gas-phase dissociative ionization e⁻ + W(CO)5(NCMe) → W(CO)5 + MeCN⁺ + 2 e⁻, NCMe: acetonitrile
functional: PBE0-D3(BJ)//ωB97X-D3(BJ)
remark: not checked against measurements
thermochemical threshold energy at 0 K: 13.34 eV

non-crystalline InGaZnO4, O atom (bonded to 2 In and 1 Zn; 3.89 Å from the defect) at interstitial H (charge +1; as a hydroxyl; nearest metals Zn at 2.2 Å, Zn at 2.4 Å, In at 2.5 Å, Ga at 2.7 Å and Ga at 2.8 Å)
functional: r²SCAN
remark: not checked against measurements; a learned potential made the glass; without the cell's charged background, about 0.2 eV higher per unit of positive charge; with the core hole its sign may differ
initial-state O 1s binding-energy shift (relative to its element's mean in the defect-free film): -0.47 eV
initial-state O 1s binding-energy shift (relative to the same atom without the defect): -0.04 eV

ZrO2/SiO2 bilayer on (001) silicon, O atom (bonded to 3 Zr at 1.95 to 2.26 Å; 0.1 Å into the amorphous SiO2 from the SiO2/ZrO2 interface nearest the channel's lower face) in a stack
functional: HSE06 ΔSCF
remark: atoms' shifts narrowly missed their lab check; one small model of the interface
core-level O 1s binding-energy shift (relative to the mean line inside the amorphous SiO2 on the channel's upper face): -1.21 eV

gas-phase ion-pair process e⁻ + AlCl2(OH) → AlCl2⁺ + OH⁻ + e⁻
functional: PBE0-D3(BJ)//ωB97X-D3(BJ)
remark: not checked against measurements
thermochemical threshold energy at 0 K: 11.53 eV